With HSE06+D3, we obtain for GeS$_{2}$ (P2$_{1}$/c, monoclinic) (remark: doubtful) a m$_{h}$* (harmonic average over directions) of 0.826 mₑ.
Calculations on C6H14N4O6 (P21/c) (+4.5% biaxial strain in the (100) plane) with DFT-LDA (remark: doubtful) yield a m$_{h}$* (harmonic average over directions) of 5.646 mₑ.